Crystal  Case  Functional  Remark  Result
monoclinic HfO$_{2}$  N$_\text{i}$-Nb$_\text{Hf}$, charge-state-specific ground-state geometry  r2SCAN  not checked against measurements  lowest principal elastic dipole moment at charge 0 (positive sign: defect expands the lattice) -2.6 eV; second-largest principal component of the elastic dipole tensor for charge state 0 (positive if the defect expands the lattice) 4.4 eV; P$_{1}$ in the 0 charge state (elastic dipole principal values ordered P$_{1}$ ≥ P$_{2}$ ≥ P$_{3}$, positive for dilatation of the crystal) 10.4 eV
bare Rh(111)  C atom (bonded to 3 H and N; one of 8 alike) of intact adsorbed Zr(NMe2)4, coverage 1.01 per nm²  r2SCAN ΔSCF on r2SCAN+rVV10 geometries  not checked against measurements  core-level C 1s binding-energy shift (relative to C bonded to 3 H and N in gaseous Zr(NMe2)4, a mean over 8 such atoms, after adding the adsorbate-free surface's work function) -0.36 eV; initial-state part of the C 1s shift (relative to C bonded to 3 H and N in gaseous Zr(NMe2)4, a mean over 8 such atoms, after adding the adsorbate-free surface's work function) 1.95 eV; final-state (screening) part of the C 1s shift (relative to C bonded to 3 H and N in gaseous Zr(NMe2)4, a mean over 8 such atoms, after adding the adsorbate-free surface's work function) -2.31 eV
hydroxylated wurtzite ZnO(0001) (5.6 bridging OH nm⁻²)  reaction O-H* + Zn(acac)2 → O-Zn(acac)* + Hacac (first ligand exchange), 1.08 nm² supercell  r2SCAN+rVV10  not checked against measurements; the polar slab has an unscreened field  reaction energy ΔE, separated reactants → separated products -0.19 eV; reaction energy from separated reactants to adsorbed products, before desorption -1.05 eV; ΔE$_{des}$ of the gaseous product 0.87 eV
added rhodium atom in amorphous silicon oxycarbide with 9% C and no H  mean of per-cell minimum-energy sites  HSE06 on r2SCAN geometries  not checked against measurements; the glass is a bond-switching model; inside a band  E(2+/3+) - E$_{VBM}$ -0.07 eV